Compound & System & Method & Remark & Initial-state Ga 1s binding energy relative to the average for gallium in the defect-free film [eV] & ΔE$_B$(Ga 1s, initial state) with respect to the same site in the defect-free cell [eV] \\
\hline
amorphous InGaZnO4 & Ga atom (bonded to 4 O; 3.98 Å from the defect) at interstitial H (charge -1; as H on metal; nearest metals Zn at 1.7 Å, Ga at 1.7 Å, Ga at 3.1 Å, In at 3.4 Å and In at 3.4 Å) & DFT (r2SCAN) & not checked against measurements; a learned potential made the glass; usually not the lowest form at this charge; includes a lasting rearrangement of the glass; without the cell's charged background, about 0.2 eV higher per unit of positive charge; with the core hole its sign may differ & 0.07 & -0.02 \\